DFT results

compound, space group, system, theory, average bond length from Si to its 4 closest atoms [Å], average bond length from Sn to its 4 closest atoms [Å]
calcium cobalt tin silicide (Ca2Co2SnSi), P2_1/m, 2:2 superlattice, GGA-PBEsol, 2.271, 2.547